DFT results

| Crystal | Space group | System | Method | Result |
|---|---|---|---|---|
| C4H3Cl2NS | P21/c, #14 | at 3 GPa | TASK | effective mass of electrons 1.69 m_0 |
| LaCoH6 | R-3m, #166 | - | PBEsol | crystallographic density Dx 5.269 g/cc; ⟨dNN⟩ 1.643 Å; unit-cell edge length a 4.494 Å; c lattice constant 11.02 Å; mean bond length between the Co site and its 6 nearest neighbours 1.524 Å |